According to MACE-MPA-0 (machine-learned potential), HgCdSe2 [P3m1] (remark: without LO-TO splitting) has an ω_max(Γ) of 160 cm^-1.

According to PBEsol, rhombohedral lithium gallate (LiGaO₂) [R3̄m] (constrained to the LiInO₂ lattice) (remark: without LO-TO splitting) has an ω_max(Γ) of 465 cm^-1.

At the PET-MAD-S 1.6 (machine-learned potential) level, W2BSi [P-6m2] (remark: without LO-TO splitting) shows an ω_max(Γ) of 697 cm^-1.

At the PET-MAD-S 1.6 (machine-learned potential) level, trigonal InGa₄AlN₆ [P3m1] (remark: without LO-TO splitting) shows an ω_max(Γ) of 773 cm^-1.

At the PBEsol level, trigonal Pb₂HgSTe₂ [P3m1] (remark: without LO-TO splitting) shows an ω_max(Γ) of 223 cm^-1.

According to MACE-MPA-0+D3(BJ) (machine-learned potential), La5AlO9 [P3m1] (remark: without LO-TO splitting) has an ω_max(Γ) of 661 cm^-1.

According to PET-OMAD-S (machine-learned potential), trigonal InBN₂ [P3m1] (remark: without LO-TO splitting) has an ω_max(Γ) of 1128 cm^-1.

At the PBEsol level, tetragonal Sr₂ZrTiO₆ [I4/m] (uniaxially strained by +0.5% along [001]) (remark: without LO-TO splitting) shows an ω_max(Γ) of 803 cm^-1.

At the optB88-vdW level, 1T-platinum diselenide [P3̄m1] (remark: without LO-TO splitting) shows an ω_max(Γ) of 215 cm^-1.

According to PBEsol, monoclinic YLuSi₂O₇ [C2] (under an applied pressure of 4.5 GPa) (remark: without LO-TO splitting) has an ω_max(Γ) of 1090 cm^-1.

According to PBEsol, a sheet of MoS2 (remark: without LO-TO splitting) has an ω_max(Γ) of 473 cm^-1.

According to PBE, trigonal Cd₃S₂Te [P3m1] (ε_biax = -1% in the (0001) plane) (remark: without LO-TO splitting) has an ω_max(Γ) of 275 cm^-1.